Task: estimate the PET-OMAD-S (machine-learned potential) result for Rb<sub>2</sub>LiIrI<sub>5</sub>Br in No. 8.
Answer: highest zone-center phonon frequency of the computed cell 242.6 cm^-1 and mixing enthalpy with respect to P-3m1 Rb<sub>2</sub>LiIrBr<sub>6</sub> and P-3m1 Rb<sub>2</sub>LiIrI<sub>6</sub> 3.671 meV per atom